Simulation summary

With r2SCAN meta-GGA, we obtain for Pt₂HfSi (P6₃/mmc) a volume per atom of 16.5 Å³/atom.
With DFT (PBE), we obtain for Sr₂CuFe₂N₃ (C2/c) a volume per atom of 15.2 Å³/atom.
With r2SCAN meta-GGA, we obtain for Ti₃Mn₃H (Fd-3m) a volume per atom of 13.0 Å³/atom.
Calculations on EuBrCl (P4/nmm) with r2SCAN+rVV10 yield a volume per atom of 29.8 Å³/atom.